DFT results

Task: estimate the r2SCAN meta-GGA result for Cd6Si2As5Cl5 in C2.
Answer: theoretical electronic band gap 1.31 eV

Q: What does r2SCAN meta-GGA give for Ag9Ru10Zr5Sc10Si in I4?
A: The G-modulus is 55 GPa and the Young's modulus is 143 GPa.

Q: What does r2SCAN meta-GGA give for CuZn2AlTe4 in I-42m?
A: The density is 5.43 g/cm3, the signed distance to the hull of all other phases (positive above) is 0 meV/atom and the cohesion energy is 2.94 eV/atom.

Q: What does r2SCAN meta-GGA give for HfTi2N3 in Cmmm?
A: The net magnetization is 0.00 Bohr magnetons per atom.

Q: What does r2SCAN meta-GGA give for Ni2ZrY in Pmn2_1?
A: The average volume per atom is 18.2 Å^3/atom.

Q: What does band alignment in G0W0 (on r2SCAN's bands) give for the Mg2K3SbO6(131) surface in C2/m?
A: The ionisation energy of the most stable surface (G₀W₀) is 6.16 eV and the depth of the G0W0 quasiparticle conduction band edge below the vacuum level is 0.00 eV.

Q: What does r2SCAN meta-GGA give for NbGaSi in Fdd2?
A: The bulk modulus K is 159 GPa.

Task: estimate the r2SCANh result for CuPt4Pd9Cr8Mg2 in P4/mmm.
Answer: theoretical electronic band gap 0.00 eV